DFT results

PBEsol run on In3Se2S, sheet, +1% biaxial strain in its plane finished: energy relative to the unstrained cell = 1.239 meV/atom, mean in-plane stress, positive in tension = 0.702 N/m
PBE run on HfSnS2Te2, free-standing 2D crystal, +3% uniaxial strain in its plane, at right angles to a shortest lattice vector, other dimensions held (remark: doubtful) finished: work function = 5.37 eV
PBEsol run on Pt2AuAg (Pmm2, no. 25), on the lattice of Ni2AuAg finished: density of states within about 0.2 eV of the Fermi level = 0.460 states/eV per atom, mean Fermi velocity = 6.410 10⁵ m/s
PBEsol run on Ti4WN5 (Immm, no. 71) finished: calculated band gap = 0.00 eV
PET-OMat-S+D3(BJ) (machine-learned potential) run on Zn4Te2SSe (Amm2, no. 38), at 6 GPa finished: volume = 22.5 Å³/atom
optB88-vdW run on LiSrZrNbO6 (F-43m, no. 216) finished: calculated band gap = 2.28 eV
MACE-MPA-0 (machine-learned potential) run on NaCeO2 (I41/amd) finished: volume = 15.7 Å³/atom
r²SCAN+rVV10 run on titanium carbide (P3m1, no. 156) finished: calculated band gap = 0.00 eV
r²SCAN+D3(BJ) run on TaMo3S8 (P-6m2, no. 187) finished: density of states within about 0.4 eV of the Fermi level = 0.165 states/eV per atom
PBE run on Co2Ni11In9 (C2/m, no. 12) finished: net magnetic moment = 0.00 μB/atom
HSEsol run on Eu3O2S (P-3m1, no. 164) finished: net magnetic moment = 3.50 μB/atom
LDA run on TiV2NbO8 (Cmmm, no. 65), +2.4% biaxial strain in the (100) plane finished: density of states within about 0.4 eV of the Fermi level = 0.483 states/eV per atom, spin polarisation near the Fermi level = 91.70 %, largest spin moment on one atom = 1.341 μB
PET-OMat-S (machine-learned potential) run on Ti2Fe3Ga (P6_3/mmc, no. 194) finished: volume = 13.2 Å³/atom
rev-vdW-DF2 run on Mn2BiBr (R3m, no. 160) finished: net magnetic moment = 0.07 μB/atom
PET-OMat-S (machine-learned potential) run on AlSc3N4 (Pmmm, no. 47) finished: lowest optical phonon at the zone centre (negative if imaginary) = -26.46 cm⁻¹
r2SCAN run on Hf3ZrO8 (P-4m2, no. 115) finished: mean electron effective mass = 1.07 m_e